First-principles data

- amorphous SiO₂ surface with an OH density of 4.1 nm⁻², isopropoxodimethylaluminium adsorbed, 1.45 nm² supercell, gas pressure 10 Pa: transition-state theory on ωB97M-V//r²SCAN+rVV10 (remark: not checked against measurements; one patch of a glass that a learned potential made; the reference surface relaxed to a lower form; the slab has a lower form) log10 of the equilibrium site occupancy (fraction of sites) by the intact molecule at 250 °C, neglecting reactions -0.3
- H/Si(100)-(2×1) at one H per dimer atom, butylphosphonic acid adsorbed, 1.18 nm² supercell, gas pressure 10 Pa: transition-state theory on optB88-vdW//r²SCAN+rVV10 (remark: not checked against measurements) log10 of the equilibrium site occupancy (fraction of sites) by the intact molecule at 250 °C, neglecting reactions -7.2
- bare Cu(111), HfCl4 adsorbed on a full inhibitor layer of hexanethiol (bound by HexSH → C6H13S* + ½ H2; 6.1 per nm²), 1.48 nm² cell, gas at 10 Pa: transition-state theory on optB88-vdW//r²SCAN+rVV10 (remark: not checked against measurements; with estimated vibrations) log10 of the equilibrium site occupancy (fraction of sites) by the intact molecule at 250 °C, neglecting reactions -9.7
- amorphous WO3 with 4.1 OH per nm² (a model of tungsten's native oxide), carrying the product of Mo(CO)6 → Mo(CO)5* + CO, H2 adsorbed, 1.46 nm² supercell, gas pressure 10 Pa: transition-state theory on rev-vdW-DF2//r²SCAN+rVV10 (remark: not checked against measurements; one patch of a glass that a learned potential made; the precursor's own reaction is doubtful) log10 of the equilibrium site occupancy (fraction of sites) by the intact molecule at 250 °C, neglecting reactions -7.4
- bare (110) face of tungsten, tetrakis(dimethylamido)hafnium adsorbed on a full inhibitor layer of CF3COOH (bound by CF3COOH → C2OF3* + O* + ½ H2; 3.4 per nm²), less one molecule per cell,, 1.48 nm² supercell, gas pressure 10 Pa: transition-state theory on rev-vdW-DF2//r²SCAN+rVV10 (remark: not checked against measurements; the adsorbed precursor is ionized, so this holds only at about one per cell; with estimated vibrations) log10 of the equilibrium site occupancy (fraction of sites) by the intact molecule at 250 °C, neglecting reactions -3.9
- bare TiN(100), methanethiol adsorbed, 1.16 nm² cell, gas at 10 Pa: transition-state theory on optB88-vdW//r²SCAN+rVV10 (remark: not checked against measurements) log10 of the equilibrium site occupancy (fraction of sites) by the intact molecule at 250 °C, neglecting reactions -5.0
- disordered RuO₂ layer on Ru(0001), with 3.8 OH per nm² (a model of ruthenium's native oxide), bis(dimethylamino)dimethylsilane adsorbed, 1.57 nm² supercell, gas pressure 10 Pa: transition-state theory on rev-vdW-DF2//r²SCAN+rVV10 (remark: not checked against measurements; includes a change of the surface's moments; includes a rearrangement of the surface; its electronic state is in doubt; one patch of a glass that a learned potential made) log10 of the equilibrium site occupancy (fraction of sites) by the intact molecule at 250 °C, neglecting reactions -4.7
- bare (0001) face of ruthenium, tetrakis(dimethylamido)hafnium adsorbed on a full inhibitor layer of acetic acid (bound by AcOH → C2H3O2* + ½ H2; 7.6 per nm²), less one molecule per cell,, 1.57 nm² supercell, gas pressure 10 Pa: transition-state theory on optB88-vdW//r²SCAN+rVV10 (remark: not checked against measurements; with estimated vibrations) log10 of the equilibrium site occupancy (fraction of sites) by the intact molecule at 250 °C, neglecting reactions -8.5
- amorphous Si₃N₄ surface with 4.3 NH₂ nm⁻² and 4.3 NH nm⁻², Mo(CO)6 adsorbed on a full inhibitor layer of hexafluoroacetylacetone (enol) (bound by Hhfac + NH2* → C5HO2F6* + NH3; 1.7 per nm²), 1.16 nm² supercell, gas pressure 10 Pa: transition-state theory on r²SCAN+rVV10 (remark: not checked against measurements; one patch of a glass that a learned potential made; the slab has a lower form; with estimated vibrations) log10 of the equilibrium site occupancy (fraction of sites) by the intact molecule at 250 °C, neglecting reactions -8.3
- bare C54-TiSi2(001), tricarbonyl(trimethylenemethane)ruthenium adsorbed on a full inhibitor layer of butanal (bound by butanal → C4H7O* + H*; 3.8 per nm²), 1.57 nm² cell, gas at 10 Pa: transition-state theory on optB88-vdW//r²SCAN+rVV10 (remark: not checked against measurements; the inhibitors move aside, over an unknown barrier; the slab has a lower form; with estimated vibrations) log10 of the equilibrium site occupancy (fraction of sites) by the intact molecule at 250 °C, neglecting reactions -5.8
- amorphous Al₂O₃ surface with an OH density of 7.2 nm⁻², benzenethiol adsorbed, 1.11 nm² supercell, gas pressure 10 Pa: transition-state theory on r²SCAN+rVV10 (remark: not checked against measurements; one patch of a glass that a learned potential made; the slab has a lower form) log10 of the equilibrium site occupancy (fraction of sites) by the intact molecule at 250 °C, neglecting reactions -4.1
- amorphous TiO₂ surface with an OH density of 4.1 nm⁻², HfCl4 adsorbed on a full inhibitor layer of (dimethylamino)trimethylsilane (bound by SiMe3(NMe2) + H* → SiC3H9* + C2H7N; 3.4 per nm²), 1.46 nm² supercell, gas pressure 10 Pa: transition-state theory on optB88-vdW//r²SCAN+rVV10 (remark: not checked against measurements; it binds more strongly between the inhibitors; one patch of a glass that a learned potential made; rates may be too high at low temperature; with estimated vibrations) log10 of the equilibrium site occupancy (fraction of sites) by the intact molecule at 250 °C, neglecting reactions -7.7
- bare Co(0001), HfCl4 adsorbed on a full inhibitor layer of acetic acid (bound by AcOH → C2H3O2* + ½ H2; 6.8 per nm²), less one molecule per cell,, 1.47 nm² cell, gas at 10 Pa: transition-state theory on rev-vdW-DF2//r²SCAN+rVV10 (remark: not checked against measurements; the inhibitors move aside, over an unknown barrier; with estimated vibrations) log10 of the equilibrium site occupancy (fraction of sites) by the intact molecule at 250 °C, neglecting reactions 0.0
- bare (110) face of molybdenum, bis(diethylamino)silane adsorbed, 1.12 nm² supercell, gas pressure 10 Pa: transition-state theory on r²SCAN+rVV10 (remark: crowded by its periodic images) log10 of the equilibrium site occupancy (fraction of sites) by the intact molecule at 250 °C, neglecting reactions 0.0
- bare cubic TaN(100), distorted, HfI4 adsorbed, 1.54 nm² supercell, gas pressure 10 Pa: transition-state theory on optB88-vdW//r²SCAN+rVV10 (remark: not checked against measurements; a structure isn't fully relaxed; its electronic state is in doubt; the ideal slab's distortion is peculiar to this cell) log10 of the equilibrium site occupancy (fraction of sites) by the intact molecule at 250 °C, neglecting reactions 0.0
- amorphous HfO₂ surface with an OH density of 6.7 nm⁻², tetrakis(dimethylamido)hafnium adsorbed on a full inhibitor layer of bis(dimethylamino)dimethylsilane (bound by SiMe2(NMe2)2 + H* → SiC4H12N* + C2H7N; 1.7 per nm²), less one molecule per cell,, 1.19 nm² supercell, gas pressure 10 Pa: transition-state theory on ωB97M-V//r²SCAN+rVV10 (remark: not checked against measurements; one patch of a glass that a learned potential made; with estimated vibrations) log10 of the equilibrium site occupancy (fraction of sites) by the intact molecule at 250 °C, neglecting reactions -1.7